First-principles data

[RPBE//r2SCAN+rVV10] unmodified α-Al₂O₃(0001) surface, reaction AlCl3(PMe3)* + PMe3(g) → AlCl3(PMe3)2* at a top Al atom (originally bonded to 3 O), 1.37 nm² supercell (remark: not checked against measurements; a state may be metastable): ligand uptake energy (negative = exothermic) = 0.52 eV
[HSE06-D3(BJ)//r2SCAN+rVV10] fluorinated m-HfO₂(1̄11) with 18.3 F/nm², reaction Hf(NH2)3* + F* + NH3(g) → Hf(NH2)4* + HF(g) at a top Hf atom (originally bonded to already come out onto the surface, 6.3 Å from its site, and has 6 F), surface: rebuilt, cell area: 1.31 nm² (remark: not checked against measurements; the surface has many rebuilt forms, and lower ones may exist; the surface is metastable, as it has a lower form): ligand uptake energy (negative = exothermic) = 0.91 eV
[r2SCAN+rVV10] α-AlF₃(011̄2) with a single AlF₃ ad-unit, reaction Al(CH3)* + F* + CH4(g) → Al(CH3)2* + HF(g) at the added Al atom (originally bonded to 5 F), 1.92 nm² supercell (remark: not checked against measurements): ligand uptake energy (negative = exothermic) = 2.51 eV